rev-vdW-DF2 predicts that the hcp Ag(11-20) surface (P6_3/mmc) (thickness t = 4.4 Å) (remark: doubtful: it includes the strain energy of another functional's geometry) has a surface formation energy of 1.2 J m-2. Experiment gives Ag (Fm-3m) a mean surface energy of 1.14 J/m² (crystal-vapour).
DFT (PBE) gives the (110) surface of niobium arsenide NbAs2 (I4/mmm) (thickness t = 12.0 Å) (remark: doubtful: it includes the strain energy of another functional's geometry) a surface formation energy of 0.7 J m-2.
PET-MAD-S 1.6 (machine-learned potential) gives the PtSeTe(11-20) surface (P3m1) (thickness t = 3.9 Å) a surface formation energy of 0.6 J m-2.
PET-OMat-S+D3(BJ) (machine-learned potential) gives the LaZnSbO(100) surface (P4/nmm) (thickness t = 6.3 Å) a surface formation energy of 0.9 J m-2.
AM05 gives the (100) surface of InPb4Te5 (I4/mmm) (4.5 Å film) (remark: doubtful: it includes the strain energy of another functional's geometry) a surface formation energy of 0.2 J m-2.
PET-OMat-S+D3(BJ) (machine-learned potential) gives the (11-20) surface of CuPt-ordered GaAlAs2 (R3m) (8.0 Å film) a surface formation energy of 0.9 J m-2.
DFT-LDA predicts that the Cr2SbTe(11-20) surface (P-6m2) (thickness t = 8.0 Å) (remark: doubtful: it includes the strain energy of another functional's geometry) has a surface formation energy of 1.0 J m-2.
PBE+D3(BJ) gives the SnSiO4(100) surface (Pmn2_1) (thickness t = 7.4 Å) (remark: doubtful: it includes the strain energy of another functional's geometry) a surface formation energy of 1.7 J m-2.
DFT (PBEsol) gives the (10-10) surface of aluminum indium oxide AlInO3 (P6_3/mmc) (thickness t = 5.6 Å) a surface formation energy of 0.9 J m-2.
MACE-MPA-0 (machine-learned potential) gives the (11-20) surface of Hg2AsI (R3m) (4.4 Å film) a surface formation energy of 0.0 J m-2.
DFT (PBE) gives the (110) surface of CuAsN2 (I-42d) (8.0 Å film) (remark: doubtful: it includes the strain energy of another functional's geometry) a surface formation energy of 0.6 J m-2.
DFT (PBEsol) predicts that the (110) surface of Co (Fm-3m) (4.9 Å film) has a surface formation energy of 2.9 J m-2. Experimentally, Co (Fm-3m) has a mean surface energy of 2.282 J/m² (high temperature, near melting point).
SevenNet-0 (machine-learned potential) predicts that the W2MoSiGe5(001) surface (C2) (thickness t = 6.7 Å) has a surface formation energy of 0.9 J m-2.
PW91 gives the Cr2PAs(100) surface (Pmn2_1) (thickness t = 4.7 Å) (remark: doubtful: it includes the strain energy of another functional's geometry) a surface formation energy of 1.7 J m-2.
DFT (PBE) predicts that the intermetallic WMo(010) surface (Cmmm) (thickness t = 4.5 Å) has a surface formation energy of 2.9 J m-2.
SevenNet-0 (machine-learned potential) predicts that the intermetallic RuIr(11-20) surface (P-6m2) (thickness t = 5.4 Å) has a surface formation energy of 2.7 J m-2.
DFT (PBEsol) predicts that the (11-20) surface of WP (P-6m2) (6.4 Å film) has a surface formation energy of 2.6 J m-2.
vdW-DF-cx gives the (101) surface of nickel boride Ni2B (I4/mcm) (thickness t = 4.8 Å) (remark: doubtful: it includes the strain energy of another functional's geometry) a surface formation energy of 2.7 J m-2.
SevenNet-0 (machine-learned potential) predicts that the marcasite CrSb2(010) surface (thickness t = 10.3 Å) (remark: not the ground state) has a surface formation energy of 0.6 J m-2.
Stillinger-Weber (force field) predicts that the wurtzite ZnTe(10-10) surface (thickness t = 15.1 Å) has a surface formation energy of 0.6 J m-2. In experiments on ZnTe (F-43m), the surface energy is 0.56 J/m² ((110) face, fracture energy, fracture experiments).
PET-OMat-S (machine-learned potential) predicts that the intermetallic TaW2Mo(001) surface (C2/c) (thickness t = 4.5 Å) has a surface formation energy of 2.8 J m-2.
EAM (force field) predicts that the intermetallic WMo2(110) surface (I4/mmm) (thickness t = 8.9 Å) has a surface formation energy of 2.3 J m-2.
DFT (PBEsol) predicts that the (110) surface of Ba2CaMoO6 (Fm-3m) (5.9 Å film) has a surface formation energy of 0.9 J m-2.
PET-OMat-S (machine-learned potential) gives the intermetallic In3Sn(010) surface (Cm) (thickness t = 5.5 Å) a surface formation energy of 0.3 J m-2.